Computed values

adsorbate-free TiN(100) versus a-Si₃N₄ with coverages of 4.3 NH₂ nm⁻² and 4.3 NH nm⁻², initial uptake of (1-ethyl-1,4-cyclohexadiene)(ethylbenzene)ruthenium after the inhibitor 3-hexyne (100 Pa; a layer with a one-molecule gap in each cell wherever it stays), precursor at 10 Pa
functional: transition-state theory on rev-vdW-DF2//r2SCAN+rVV10 (no better than guessing on published processes)
remark: this method missed its lab check on sticking probabilities; first steps on ideal surfaces, not a film's selectivity; one patch of a glass that a learned potential made; the limits are for a further step that takes 1 s or no time; the slab has a lower form; this approach missed its lab check on selectivity; uptake on Si3N4 is rough; uptake on TiN(100) is rough
lower limit of log10 of the uptake rate on TiN(100) over that on Si3N4 (150 °C): 5.5
lower limit of log10 of the uptake rate on TiN(100) over that on Si3N4 (250 °C): 4.7
lower limit of log10 of the uptake rate on TiN(100) over that on Si3N4 (350 °C): -4.7
upper limit of log10 of the uptake rate on TiN(100) over that on Si3N4 (150 °C): 11.6
upper limit of log10 of the uptake rate on TiN(100) over that on Si3N4 (250 °C): 8.9
upper limit of log10 of the uptake rate on TiN(100) over that on Si3N4 (350 °C): -1.8